AcNpO6H2 (P-1, No. 2) by r²SCAN → Ac 6d PDOS per atom integrated over occupied states 0.9, band center ε_6d − E_VBM of occupied Ac states -2.65 eV, Ac 5f PDOS per atom integrated over occupied states 0.4, band center ε_5f − E_VBM of occupied Ac states -1.93 eV, Np 6d PDOS per atom integrated over occupied states 1.7, band center ε_6d − E_VBM of occupied Np states -3.26 eV
C8H20N2O10 (P21/c, No. 14) by r2SCAN+rVV10 → N 2p PDOS per atom integrated over occupied states 3.9, band center ε_2p − E_VBM of occupied N states -6.76 eV
Sr3P (Pnma, No. 62) by r2SCAN+rVV10 → P 3p PDOS per atom integrated over occupied states 4.9, centroid of the occupied P 3p PDOS (EF = 0) -2.35 eV
CdIrLa (Cmcm, No. 63) by r²SCAN → La 5d PDOS per atom integrated over occupied states 2.3, centroid of the occupied La 5d PDOS (EF = 0) -2.65 eV, La 4f PDOS per atom integrated over occupied states 0.2, centroid of the occupied La 4f PDOS (EF = 0) -1.79 eV, Ir 5d PDOS per atom integrated over occupied states 8.1, centroid of the occupied Ir 5d PDOS (EF = 0) -2.45 eV
Pd4GaAs (Pnma) by r²SCAN → As 4s PDOS per atom integrated over occupied states 1.6, centroid of the occupied As 4s PDOS (EF = 0) -12.14 eV, As 4p PDOS per atom integrated over occupied states 3.4, centroid of the occupied As 4p PDOS (EF = 0) -4.99 eV
NiRh2Sb (Pmmn, No. 59) by r²SCAN → Sb 5p PDOS per atom integrated over occupied states 3.3, centroid of the occupied Sb 5p PDOS (EF = 0) -5.20 eV
In2CdSe4 (I-42m, No. 121) by r2SCAN+rVV10 → Cd 4d PDOS per atom integrated over occupied states 10, band center ε_4d − E_VBM of occupied Cd states -7.89 eV, In 5s PDOS per atom integrated over occupied states 1.0, band center ε_5s − E_VBM of occupied In states -5.84 eV, In 5p PDOS per atom integrated over occupied states 1.6, Se 4p PDOS per atom integrated over occupied states 4.7
LiK2SbO4 (I-4, No. 82) by r²SCAN → K 3p PDOS per atom integrated over occupied states 6.0, band center ε_3p − E_VBM of occupied K states -11.40 eV, Sb 5s PDOS per atom integrated over occupied states 0.7, band center ε_5s − E_VBM of occupied Sb states -6.10 eV, Sb 5p PDOS per atom integrated over occupied states 1.2, band center ε_5p − E_VBM of occupied Sb states -2.75 eV
C17H19ClN2Ti (P-1, No. 2) by r2SCAN+rVV10 → N 2p PDOS per atom integrated over occupied states 3.7, band center ε_2p − E_VBM of occupied N states -3.50 eV, H 1s PDOS per atom integrated over occupied states 0.7, band center ε_1s − E_VBM of occupied H states -5.23 eV, Ti 3d PDOS per atom integrated over occupied states 2.3, band center ε_3d − E_VBM of occupied Ti states -2.38 eV
AgY2Ge3 (Fmmm, No. 69) by r²SCAN → Y 4d PDOS per atom integrated over occupied states 2.2, centroid of the occupied Y 4d PDOS (EF = 0) -2.56 eV, Ag 4d PDOS per atom integrated over occupied states 9.7, centroid of the occupied Ag 4d PDOS (EF = 0) -6.20 eV, Ge 4s PDOS per atom integrated over occupied states 1.3, centroid of the occupied Ge 4s PDOS (EF = 0) -9.69 eV
TiU3Na4N8 (C2, No. 5) by r²SCAN → U 6d PDOS per atom integrated over occupied states 1.8, band center ε_6d − E_VBM of occupied U states -3.83 eV, U 5f PDOS per atom integrated over occupied states 2.6, band center ε_5f − E_VBM of occupied U states -1.91 eV, Ti 3d PDOS per atom integrated over occupied states 2.1, band center ε_3d − E_VBM of occupied Ti states -3.24 eV
Zn6Cu2Pd (P-62m, No. 189) by r²SCAN → Pd 4d PDOS per atom integrated over occupied states 9.6, centroid of the occupied Pd 4d PDOS (EF = 0) -3.51 eV, Cu 3d PDOS per atom integrated over occupied states 9.8, centroid of the occupied Cu 3d PDOS (EF = 0) -3.39 eV, Zn 3d PDOS per atom integrated over occupied states 10, centroid of the occupied Zn 3d PDOS (EF = 0) -7.81 eV
C23H14Br2O (P-1, No. 2) by r2SCAN+rVV10 → Br 4p PDOS per atom integrated over occupied states 5.0, band center ε_4p − E_VBM of occupied Br states -2.62 eV
ZnAuY (P-62m, No. 189) by r²SCAN → Y 4d PDOS per atom integrated over occupied states 2.4, centroid of the occupied Y 4d PDOS (EF = 0) -2.45 eV, Au 5d PDOS per atom integrated over occupied states 9.6, centroid of the occupied Au 5d PDOS (EF = 0) -5.24 eV, Zn 3d PDOS per atom integrated over occupied states 10, centroid of the occupied Zn 3d PDOS (EF = 0) -7.33 eV
Pt2Ni (C2/m, No. 12) by r²SCAN → Ni 3d PDOS per atom integrated over occupied states 8.6, centroid of the occupied Ni 3d PDOS (EF = 0) -2.42 eV, Pt 5d PDOS per atom integrated over occupied states 9.0, centroid of the occupied Pt 5d PDOS (EF = 0) -3.50 eV
Pd2Ag5Al (Pbam) by r²SCAN → Pd 4d PDOS per atom integrated over occupied states 9.5, centroid of the occupied Pd 4d PDOS (EF = 0) -2.93 eV, Ag 4d PDOS per atom integrated over occupied states 9.8, centroid of the occupied Ag 4d PDOS (EF = 0) -4.87 eV, Al 3p PDOS per atom integrated over occupied states 2.3, centroid of the occupied Al 3p PDOS (EF = 0) -3.76 eV
Sc4GeSeS2 (P2/m, No. 10) by r²SCAN → Sc 3d PDOS per atom integrated over occupied states 1.9, centroid of the occupied Sc 3d PDOS (EF = 0) -3.23 eV, Ge 4s PDOS per atom integrated over occupied states 1.4, centroid of the occupied Ge 4s PDOS (EF = 0) -8.88 eV, Ge 4p PDOS per atom integrated over occupied states 3.4, centroid of the occupied Ge 4p PDOS (EF = 0) -2.28 eV
(NH4)2Fe(C2O4)Cl3·2H2O (P21/m, No. 11) by r2SCAN+U+rVV10 → C 2p PDOS per atom integrated over occupied states 1.9, band center ε_2p − E_VBM of occupied C states -6.29 eV, O 2p PDOS per atom integrated over occupied states 4.8, band center ε_2p − E_VBM of occupied O states -3.48 eV, Cl 3p PDOS per atom integrated over occupied states 5.6, band center ε_3p − E_VBM of occupied Cl states -1.18 eV
Rh6ScSrB4 (Pmmm, No. 47) by r²SCAN → Sc 3d PDOS per atom integrated over occupied states 1.7, centroid of the occupied Sc 3d PDOS (EF = 0) -2.30 eV, Rh 4d PDOS per atom integrated over occupied states 8.2, centroid of the occupied Rh 4d PDOS (EF = 0) -3.50 eV, B 2p PDOS per atom integrated over occupied states 2.4, centroid of the occupied B 2p PDOS (EF = 0) -4.62 eV
NbRhPdAu (I-4m2) by r²SCAN → Au 5d PDOS per atom integrated over occupied states 9.5, centroid of the occupied Au 5d PDOS (EF = 0) -5.22 eV
Au3GaSn (P21/m) by r²SCAN → Au 5d PDOS per atom integrated over occupied states 9.6, centroid of the occupied Au 5d PDOS (EF = 0) -4.82 eV, Ga 4s PDOS per atom integrated over occupied states 1.4, centroid of the occupied Ga 4s PDOS (EF = 0) -6.54 eV, Ga 4p PDOS per atom integrated over occupied states 2.3, centroid of the occupied Ga 4p PDOS (EF = 0) -3.95 eV
TiCuBi2S5 (Cmc21, No. 36) by r2SCAN+rVV10 → Bi 6s PDOS per atom integrated over occupied states 1.9, centroid of the occupied Bi 6s PDOS (EF = 0) -11.35 eV, Bi 6p PDOS per atom integrated over occupied states 2.3, Cu 3d PDOS per atom integrated over occupied states 9.6, centroid of the occupied Cu 3d PDOS (EF = 0) -3.11 eV, Ti 3d PDOS per atom integrated over occupied states 2.7
Ir19Ca5Si12 (P-62m, No. 189) by r²SCAN → Ir 5d PDOS per atom integrated over occupied states 8.2, centroid of the occupied Ir 5d PDOS (EF = 0) -3.24 eV, Si 3p PDOS per atom integrated over occupied states 2.9, centroid of the occupied Si 3p PDOS (EF = 0) -4.55 eV
Ta3ZrLaO11 (C2, No. 5) by r²SCAN → La 5d PDOS per atom integrated over occupied states 1.0, band center ε_5d − E_VBM of occupied La states -2.93 eV, La 4f PDOS per atom integrated over occupied states 0.2, band center ε_4f − E_VBM of occupied La states -1.85 eV, Zr 4d PDOS per atom integrated over occupied states 1.7, band center ε_4d − E_VBM of occupied Zr states -3.25 eV